LAK on r²SCAN geometries run on amorphous phase of In-Ga-Zn-O with 1:3:6 cation stoichiometry, Ga atom (bonded to 5 O; 3.47 Å from the defect) at an O vacancy holding two H (charge +2; as one H on metal and a hydroxyl; the missing O was bonded to 4 Zn; nearest metals Zn at 1.8 Å, Zn at 2.1 Å, Zn at 2.7 Å, Zn at 2.9 Å and Ga at 3.5 Å) (remark: such values missed their lab check; a learned potential made the glass) finished: ⁷¹Ga QCC (C_Q) = 9.1 MHz
DFT (r2SCAN) run on amorphous phase of In-Ga-Zn-O with 2:3:1 cation stoichiometry, Ga atom (with a share of the trapped electrons; neighbours O at 1.93, 1.97, 2.04 and 2.25 Å; nearest metal Ga at 2.38 Å; 4.48 Å from the defect) at interstitial H (charge -1; as a hydroxyl; nearest metals Ga at 2.1 Å, Ga at 2.3 Å, In at 2.4 Å, Zn at 2.7 Å and Zn at 3.2 Å) (remark: not checked against measurements; a learned potential made the glass; the structure isn't a minimum in HSE06; metals trap two of the electrons, and in HSE06 such forms are almost never as stable as charge +1; without the cell's charged background, about 0.2 eV higher per unit of positive charge; with the core hole its sign may differ) finished: initial-state Ga 1s binding energy relative to the average for gallium in the defect-free film = -0.02 eV, initial-state ΔBE(Ga 1s) vs. the same atom without the defect = -0.56 eV
HISS run on Ge on Si's site near the interface of SiO2 on Si0.75Ge0.25(110) strained to Si, 1.1 Å into the amorphous SiO2 from interface 1, at a site bonded to 4 O, Fermi level at the VBM of Si0.75Ge0.25, against Ge and Si (remark: one site in one model; not checked against measurements) finished: defect formation energy in charge state 0 = 4.00 eV
rev-vdW-DF2//r²SCAN+rVV10 run on α-AlF3(01-12), six-coordinated site, reaction AlI2* + F* + HI(g) → AlI3* + HF(g) at a top Al atom (originally bonded to 6 F), periodic surface cell, 1.92 nm² in area (remark: not checked against measurements; a state may be metastable) finished: ligand uptake energy (negative = exothermic) = 1.94 eV
RPBE//rev-vdW-DF2 run on Hf(CH3O)(MeCp)(CH3) adsorbed on Si-terminated HfSi(210) (axes b < c < a) (remark: the same calculation in rev-vdW-DF2 missed its lab check) finished: reaction energy to form it from solid hafnium and gaseous CH4, H2O and H2 = 6.28 eV
ωB97M-V with measured sublimation enthalpies and rev-vdW-DF2's formation energy of the solid run on the reaction Cu(hfac)(cod)(g) + Al(CH3)3(g) + 10 H2(g) → CuAl(s) + cod(g) + CH3CCH(g) + C2H4(g) + 3 CH4(g) + 2 H2O(g) + 6 HF(g), cod: 1,5-cyclooctadiene, hfac: hexafluoroacetylacetonate (remark: this method missed its lab check) finished: ΔH_rxn(298 K) = -4.64 eV
r²SCAN on HSE06 geometries run on θ-Al2O3 (C2/m), N on O's site next to a vacancy of Al, charge -3, spin 1/2, on the Al site with 4 O at a mean 1.77 Å and the O site with 3 Al at a mean 1.83 Å, about Cs symmetry, nucleus: Al with 6 O at 1.80 to 2.08 Å, part of the defect, 6.52 Å from the atom with the most spin finished: quadrupole coupling constant C_Q(²⁷Al) = -11.8 MHz, atomic spin population (Voronoi partitioning) = 0.000 electrons
r²SCAN+rVV10 run on 2×1-reconstructed 3C-SiC(001) surface, otherwise fully H-terminated, reaction SiH2(g) → SiH2* (addition to dangling bonds; the Si atom bridges the two sites) at the two atoms of one dimer (bare Si and bare Si), slab model with a 1.52 nm² lateral cell (remark: this method missed its lab check on barriers; no saddle was found) finished: activation barrier relative to the start of the reaction pathway = 0.00 eV
PBEsol on HSE06 geometries run on β-Ga2O3, N replacing O next to Zn replacing Ga, charge +2, spin 1, on the Ga site with 4 O at a mean 1.84 Å and the O site with 3 Ga at a mean 1.91 Å, about C1 symmetry, nucleus: Zn with 3 O at 1.85 to 1.91 Å and 1 N at 2.20 Å, part of the defect, 2.2 Å from the atom with the most spin (remark: the ground state is unsure) finished: C_Q(⁶⁷Zn) = 51.9 MHz, atomic spin population (Voronoi partitioning) = 0.057 electrons
RPBE-D3//r²SCAN+rVV10 run on OH adsorbed on bare monoclinic ZrO2(001), coverage 0.93 per nm², intact (remark: not checked against measurements; the surface is metastable, as it has a lower form; a bond of the surface opens) finished: E_slab+ads − E_slab − E_ads,free = -2.09 eV
transition-state theory on HSE06//r²SCAN+rVV10 with r²SCAN+rVV10's prefactor run on lone Ag adatom on Cl/Si(111) with every first-layer Si atom bearing one Cl (remark: the same calculation in r2SCAN+rVV10 missed its lab check on barriers; the program warned about an electronic state; only a scale, as the barrier is under 3 kT) finished: k_hop per path along the easiest direction (T = 400 °C) = 1.4e+11 s⁻¹
PBEsol at r²SCAN's lattice run on zinc-blende Si0.5Ge0.5 (#216), B replacing Si next to Sb replacing Si, an ordered alloy, charge 0, Cs symmetry, local vibrational mode: the highest of 3 finished: harmonic vibrational frequency (64-site supercell, single k-point) = 565 cm^-1
DD-PBE0 on HSE06 geometries run on monoclinic HfO2 (#14), vanadium replacing Hf, charge 0, spin 1/2, about C1 symmetry, nucleus: O with 3 Hf at 2.14 to 2.25 Å and 1 V at 2.18 Å, 2.18 Å from the atom with the most spin finished: ¹⁷O isotropic hyperfine coupling constant = 2.49 MHz, electron–nuclear dipolar coupling constant T for ¹⁷O (A∥ = A_iso + 2T) = -2.58 MHz, ¹⁷O C_Q = -1.88 MHz, atomic spin population (Voronoi partitioning) = 0.004 electrons
r²SCAN molecular dynamics run on HCl/Ge(100) at a coverage of 1.6 HCl per nm² (starting from the clean p(2×2) buckled-dimer surface), recoil ejection of Cl from the surface, outermost Cl coordinated to 1 Ge of the surface, one run after a 4.036 eV kick straight out along the normal, lateral cell area 1.28 nm², 0 K finished: increase in potential energy at t = 13.11 fs = 0.91 eV, increase in potential energy at t = 24.1 fs = 1.70 eV, increase in potential energy at t = 41.7 fs = 2.49 eV, increase in potential energy at t = 61.5 fs = 2.96 eV, increase in potential energy at t = 85.7 fs = 3.23 eV
DFT-LDA run on ZrO2 in the tetragonal P42/nmc phase with 6.25% germanium and 6.25% cerium substitution on the cation sublattice, zero pressure, one Zr28Ge2Ce2O64 SQS (remark: the same calculation in r2SCAN+rVV10 missed its lab check) finished: average low-frequency dielectric constant at constant strain = 30.8, smallest principal value of ε_r^S (static) = 29.2, intermediate principal component of the static permittivity tensor (clamped) = 29.4, largest principal static relative permittivity ε^S = 33.8
r²SCAN on r²SCAN+rVV10 geometries run on clean rutile-TiO2(110) slab, adsorbed product of the step H2 → H* + H* (H2 dissociates at a bond to H), areal coverage of 0.87 per square nanometer (remark: the product may have lower forms) finished: change in vacuum level on adsorption (after minus before) = -0.15 eV
r²SCAN+rVV10 run on short-circuited stack of SrO-terminated SrRuO3(001) bottom electrode, tetragonal P4mm BaTiO3 (001) film and Ir(001) top electrode, 17 cation planes thick, ending in TiO2, cubic perovskite SrRuO3 and fcc Ir strained to fit the film, abrupt single-domain model, polarized away from the top interface, at the interface that the polarization points away from (remark: not checked against measurements) finished: areal density of O(film)–Ir(electrode) contacts = 12.7 per nm², minimum d(O–Ir) across the interface (film O, electrode Ir) = 2.05 Å, average O–Ir contact length (O in the film, Ir in the electrode) = 2.05 Å, areal density of Ti(film)–Ir(electrode) contacts = 25.4 per nm², minimum d(Ti–Ir) across the interface (film Ti, electrode Ir) = 2.87 Å, average Ti–Ir contact length (Ti in the film, Ir in the electrode) = 2.87 Å
hybrid DFT (HSE06) run on α-quartz SiO2, Mg replacing Si next to an interstitial Li atom, charge +1, spin 1, about C2 symmetry, nucleus: O with 2 Si at 1.60 to 1.63 Å, 2.5 Å from the atom with the most spin, mean of 2 alike (remark: the ground state is unsure) finished: l = 1 component of the spin population in the atom's PAW sphere = 0.057 electrons
RPBE on rescaled r²SCAN geometries run on single O atom inserted into amorphous ZrB2, single cell, lowest-energy site, Zr neighbors at 2.10, 2.12, 2.14 and 2.19 Å, no ZPE (remark: not checked against measurements; a learned potential made the glass) finished: lowest site solution energy per atom referenced to gaseous O2 in its triplet state = -3.56 eV
PBEsol on r²SCAN+rVV10 geometries run on W/o-Hf0.5Zr0.5O2/W stack in short circuit ((001)-oriented Pca2_1 film, (110)-oriented metal), 8 cation planes thick, ordered alloy, bcc W strained to fit the film, abrupt single-domain model, polarization counted from cubic fluorite, with Al in place of all the outermost cations and 1/2 O removed for each outermost cation at its top interface (remark: not checked against measurements; such voltages were far off in lab checks, mostly with the wrong sign) finished: built-in voltage (Φ_Bn,top − Φ_Bn,bottom)/q at D = 0 = 0.26 V
r²SCAN on HSE06 geometries run on wurtzite GaN (P63mc), Os on Ga's site, charge 0, spin 1/2, about Cs symmetry, nucleus: N with 3 Ga at 1.93 to 1.96 Å and 1 Os at 1.98 Å, 1.98 Å from the atom with the most spin finished: ¹⁴N nuclear quadrupole coupling constant = -0.77 MHz, atomic spin population (Voronoi partitioning) = 0.042 electrons
DFT-LDA run on antiparallel bilayer of Bi2Te3 sliding from AbCaB CbAcB to AbCaB AcBaC stacking, stacking order: bottom → top, anions: uppercase (remark: not checked against measurements) finished: line energy of a shear domain wall in the Frenkel-Kontorova model = 1.009 eV/nm, E_DW (tensile wall, FK model) = 1.671 eV/nm, tensile DW width (FK model) = 4.53 nm
DFT (r2SCAN) run on KTaO3 (#221), cubic perovskite, uniaxial tensile stress along [100], all other stress components zero (remark: past the first instability in r2SCAN) finished: true tensile stress at 1% strain = 4.19 GPa, true tensile stress at 2.5% strain = 9.70 GPa, true tensile stress at 5% strain = 17.1 GPa, true tensile stress at 7.5% strain = 22.7 GPa, true tensile stress at 10% strain = 26.9 GPa, true tensile stress at 12.5% strain = 29.8 GPa
a mean-field microkinetic model on RPBE//rev-vdW-DF2 (worse than guessing on published processes) run on thermal ALD of Mo on Mo(110) from MoCp2Cl2, then Zn(C2H5)2, doses: 10 Pa for 2 s then 100 Pa for 10 s, with 5 s purges (remark: this model missed its lab check; the precursor already loosens a ligand as it lands; the model has no sink for the precursor's carbon, so any that stays limits growth; no growth of Mo, with solid C favoured; that may be false, as this functional puts deposition too far uphill) finished: net GPC (Mo, 100 °C) = 0.00 atoms/nm², net GPC (Mo, 200 °C) = 0.00 atoms/nm², net GPC (Mo, 300 °C) = 0.00 atoms/nm², net GPC (Mo, 400 °C) = 0.00 atoms/nm²
r²SCAN on HSE06 geometries run on cubic Y2O3 (#206), Ge replacing Y next to an O interstitial, charge +2, spin 1/2, on the Y site with 6 O at a mean 2.28 Å, about C1 symmetry, nucleus: O with 4 Y at 2.23 to 2.34 Å, 2.73 Å from the atom with the most spin (remark: in a test radical the isotropic part was over 25% off the all-electron value) finished: ¹⁷O isotropic hyperfine coupling constant = -13.5 MHz, electron–nuclear dipolar coupling constant T for ¹⁷O (A∥ = A_iso + 2T) = -13.3 MHz
PBEsol on r²SCAN geometries run on substitutional Si on the Ta site in amorphous Ta40W35Si25, mean of the per-site values (remark: not checked against measurements; a learned potential made the glass; some hops differ from the host atom's; only 2 sites gave a value; sites were chosen for an easy hop of the host's atom) finished: binding energy to a neighboring Ta vacancy (positive = attractive) = -0.04 eV, relative activation energy for vacancy hopping vs Ta (barrier difference less binding) = -0.70 eV
BEEF-vdW on rescaled rev-vdW-DF2 geometries run on subsurface Cl_i beneath Si/Ti-terminated Ti5Si3(0001), 2.1 Cl atoms/nm², lowest-energy site 2.15–4.3 Å below the surface (remark: the same calculation in rev-vdW-DF2 missed its lab check on pure metals) finished: ΔE_abs(Cl) vs. HCl(g) − ½ H2(g) (< 0 exothermic) = -0.45 eV, energy relative to the adsorbed state Cl* = 2.16 eV
HSE06 on r²SCAN geometries run on amorphous In-Ga oxide (In:Ga = 1:1), O atom (bonded to 3 In and 1 Ga; 2.36 Å from the defect) at an O vacancy (charge +2; the missing O was bonded to 1 In and 2 Ga; nearest metals Ga at 2.2 Å, Ga at 2.3 Å, In at 2.5 Å, Ga at 2.8 Å and Ga at 3.6 Å) (remark: such values missed their lab check; a learned potential made the glass; the sign means little, as η is near 1) finished: C_Q(¹⁷O) = -3.56 MHz
LAK on r²SCAN geometries run on amorphous In-Ga mixed oxide with a molar In-to-Ga ratio of 3:1, H atom (neighbours In at 1.85 Å (which has 5 O), In at 1.97 Å (4 O); nearest O at 2.83 and 2.89 Å) at an O vacancy holding one H (charge -1; as H on metal; the missing O was bonded to 3 In and 1 Ga; nearest metals In at 2.1 Å, In at 2.2 Å, Ga at 2.5 Å, In at 2.7 Å and In at 3.6 Å) (remark: such values missed their lab check, which had only other elements; a learned potential made the glass; it may ionize in a larger cell; metals trap two of the electrons, and in HSE06 such forms are almost never as stable as charge +1) finished: C_Q (e²qQ/h) of ²H = 0.067 MHz, quadrupolar asymmetry = 0.14
PBEsol on r²SCAN geometries run on substitutional Sb on the Ru site in amorphous Ru46W28N26, mean of the per-site values (remark: not checked against measurements; a learned potential made the glass; only 1 site gave a value; sites were chosen for an easy hop of the host's atom) finished: binding energy to a neighboring Ru vacancy (positive = attractive) = 0.62 eV
r²SCAN+rVV10 run on clean (110) surface of tungsten, band of the C-C stretch of CH bonded to two C and W (mixed with the bend of CH bonded to two C and two W; bend of CH bonded to two C and W; the highest in wavenumber of 3 such; one mode per cell) at the reacting site after the step aniline → NHPh* + H* (aniline dissociates at a bond to H), computational cell 1.1 nm² in area (remark: such values missed their lab check in r2SCAN+rVV10; the product may have lower forms) finished: harmonic frequency = 1400 cm^-1, harmonic frequency with H replaced by D = 1353 cm^-1
HSE06 ΔSCF on r²SCAN geometries run on cubic Sc2O3, Mg replacing Sc next to Zr replacing Sc, charge 0, on the Sc site with 6 O at 2.12 Å and the Sc site with 6 O at 2.08 to 2.16 Å, atom: O with 1 Zr at 2.05 Å, 2 Sc at 2.10 to 2.17 Å and 1 Mg at 2.17 Å, 2.1 Å from the defect (remark: such values missed their lab check) finished: ΔE_B(O 1s) relative to the perfect crystal = 0.16 eV